Calculations on I substituting for Se (next to 3 Cd and 3 Pb) in Pb4CdSe2Te3 (Cm) (1 in 6) with r2SCAN yield a substitution energy of 0.53 eV.
Calculations on a Pt-for-Ag substitution ($\mathrm{Pt_{Ag}}$) in Ag$_{3}$Pd (#194) (substitution level 1/18) with HSE06 yield a substitution energy of 0.23 eV.
Calculations on an As-for-S substitution ($\mathrm{As_{S}}$) (site 3 of 4) in ordered SnS$_{1.6}$Se$_{0.4}$ (#164) (substitution level 1/24) with LDA (remark: doubtful: it includes the strain energy of another functional's geometry) yield a substitution energy of 2.02 eV.
With HSE06, we obtain for a Ti-for-Sc substitution ($\mathrm{Ti_{Sc}}$) in In$_{2}$ScN$_{3}$ (#164) (substitution level 1/4) (remark: doubtful: it includes the strain energy of another functional's geometry) a substitution energy of 1.46 eV.
Calculations on Sn substituting for Ge in MnGaGe (P4/nmm) (1 in 8) with BEEF-vdW (remark: doubtful: it includes the strain energy of another functional's geometry) yield a substitution energy of 0.54 eV.
Calculations on a Zr-for-Ag substitution ($\mathrm{Zr_{Ag}}$) in chalcopyrite GaAgTe$_{2}$ (substitution level 1/8) with r2SCAN yield a substitution energy of 0.88 eV.
Calculations on Sb substituting for Se (site 4 of 4) in TiSnPt2Se8 (P-1) (1 in 16) with rVV10 yield a substitution energy of 1.16 eV.
Calculations on a Zr-for-Sr substitution ($\mathrm{Zr_{Sr}}$) (site 3 of 3) in Ru$_{2}$CaSr$_{3}$O$_{9}$ (#14) (substitution level 1/12) with HSE06 (remark: not the ground state; doubtful: it includes the strain energy of another functional's geometry) yield a substitution energy of -1.60 eV.
With LDA, we obtain for a S-for-O substitution ($\mathrm{S_{O}}$) (site 7 of 9) in alpha-W$_{2}$La$_{2}$O$_{9}$ (substitution level 1/18) (remark: doubtful: it includes the strain energy of another functional's geometry) a substitution energy of 4.42 eV.
With LDA, we obtain for substitutional Cd ($\mathrm{Cd_{Co}}$) in Co (#225) (substitution level 1/27) (remark: doubtful: it includes the strain energy of another functional's geometry) a substitution energy of 1.28 eV.
Calculations on Cd substituting for Hg (site 1 of 2) in Hg3ZnTe4 (I-42m) (1 in 12) with PBEsol yield a substitution energy of -0.46 eV.
Calculations on a Bi-for-S substitution ($\mathrm{Bi_{S}}$) (site 2 of 2) in a sheet of Sn$_{3}$S$_{5}$Se (substitution level 1/20) with MACE-MPA-0 (machine-learned potential) yield a substitution energy of 1.52 eV.